crystal; space group; theory; electron effective mass [m_0]
rhombohedral CuHfNS; R-3m, rhombohedral; r²SCAN; 0.88
tetragonal Ba2IrO6Pd; I4/m, tetragonal; r²SCAN; 2.10